DFT results

compound	space group	system	functional	result
Ni2P2Zr	I4/mmm, no. 139	+1% biaxial strain parallel to (100), zero out-of-plane strain	HSE	DOS within ~0.2 eV of EF 0.191 states/eV per atom; energy difference ΔE with respect to the unstrained lattice 3.731 meV/atom; mean biaxial stress (tension positive) 4.547 GPa
BaCuPtZn	R3m, no. 160	-	AM05	DOS within ~0.2 eV of EF 0.427 states/eV per atom
YIr3B2	P6/mmm	-	HSE	DOS within ~0.2 eV of EF 0.217 states/eV per atom
Cu5Ga	Cmmm, no. 65	+2% biaxial strain parallel to (001)	r2SCAN-L	DOS within ~0.2 eV of EF 0.327 states/eV per atom
ordered Sn0.25Si0.75	R3m, no. 160	keeping the GeSi3 lattice	GGA-PBEsol	DOS within ~0.2 eV of EF 0.122 states/eV per atom
CaAgCu	P4/nmm	on the lattice of CaMgCu	r2SCAN+rVV10	DOS within ~0.2 eV of EF 0.423 states/eV per atom
ZnIr2Sn2	P-3m1	-	HSE	DOS within ~0.2 eV of EF 0.294 states/eV per atom; modulus of rigidity (Hill average) 61.87 GPa; VRH Young's modulus 164.8 GPa; elastic constant C11 227.6 GPa; elastic constant C12 127.2 GPa; elastic constant C13 116.5 GPa
PtS4Se2Ti2	P3m1, no. 156	-	LDA	DOS within ~0.2 eV of EF 0.230 states/eV per atom
La2YO3	P-3m1	-2.4% biaxial strain in the (0001) plane	r²SCAN	DOS within ~0.2 eV of EF 0.451 states/eV per atom; energy difference ΔE with respect to the unstrained lattice 9.304 meV/atom; mean biaxial stress (tension positive) -4.320 GPa
Al2Cu2Rh	Cm, no. 8	keeping the AgCu2Al2 lattice	GGA-PBEsol	DOS within ~0.2 eV of EF 0.344 states/eV per atom; Drude plasma energy ħω_p averaged over directions 4.719 eV; orientationally averaged ρλ figure of merit 13.67 10⁻¹⁶ Ω m²
VNi2Ag	P4/mmm	on the lattice of VPd2Ag	r²SCAN	DOS within ~0.2 eV of EF 1.069 states/eV per atom; mean Fermi velocity ⟨vF⟩ 2.421 10⁵ m/s
ordered Ti0.5Zr0.5VN2	P3m1, no. 156	-	BEEF-vdW	DOS within ~0.2 eV of EF 0.600 states/eV per atom